Calculated properties

[r²SCAN+rVV10] Sr3BiAs (No. 14): CBM effective mass = 0.18 m₀
[r²SCAN+U] Na2UBr6 (No. 164): mean Bader charge on sodium atoms = 0.88 e, mean Bader charge on uranium atoms = 2.28 e, mean Bader charge on bromine atoms = -0.67 e
[r²SCAN+rVV10] Tl2CdU2Se6 (No. 12): Tl-site Vzz = -6.82 ×10²¹ V/m², EFG asymmetry parameter η at the Tl site = 0.06, Cd-site Vzz = -3.60 ×10²¹ V/m², EFG asymmetry parameter η at the Cd site = 0.38
[r²SCAN] LaNi4P2 (P42/mnm): average Bader volume of La = 18.1 Å^3, average Bader volume of Ni = 11.6 Å^3, average Bader volume of P = 15.6 Å^3
[r²SCAN+rVV10 shifted to the HSE06 gap] C8H6N6NiZn (No. 15): index of refraction for b-polarized light (589 nm) = 1.57, 589 nm refractive index along an indicatrix axis inclined at 29° to a = 1.62, index of refraction at 589 nm for light polarized 19° from the c-axis = 1.75
[r²SCAN] La4IrSn3 (No. 25): La–Ir nearest-neighbor distance = 2.77 Å, Ir–Sn nearest-neighbor distance = 2.81 Å, dNN(Sn–Sn) = 3.02 Å, La–Sn nearest-neighbor distance = 3.19 Å
[r²SCAN] HfNbCu2Si4 (No. 99): Hf-site Vzz = 1.90 ×10²¹ V/m², EFG asymmetry parameter η at the Hf site = 0.00, Hf quadrupolar coupling constant CQ (absolute value) = 155 MHz, highest pure quadrupole resonance frequency of hafnium = 33.2 MHz, Nb-site Vzz = -2.86 ×10²¹ V/m², EFG asymmetry parameter η at the Nb site = 0.00
[r²SCAN+rVV10] In2CrSe4 (Imma): E_form = -0.7 eV per atom
[r²SCAN+rVV10] HgGe2I4 (No. 166): in-plane (ab) hole effective mass = 1.7 m₀, effective hole mass along the crystallographic c axis = 0.81 m₀
[r²SCAN] Sr2Rh4CuSn3 (No. 115): real part of the relative permittivity at 633 nm = -3.2, imaginary permittivity ε″ at 633 nm = 17
[r²SCAN] IrZn3 (I4/mmm): ρλ product along the least favorable axis = 12.6 ×10⁻¹⁶ Ω m²
[r²SCAN] BaEuAl4O8 (No. 162): Ba-site Vzz = 1.31 ×10²¹ V/m², EFG asymmetry parameter η at the Ba site = 0.00, Ba quadrupolar coupling constant CQ (absolute value) = 7.47 MHz, highest pure quadrupole resonance frequency of barium = 3.73 MHz, Eu-site Vzz = -12.2 ×10²¹ V/m², EFG asymmetry parameter η at the Eu site = 0.00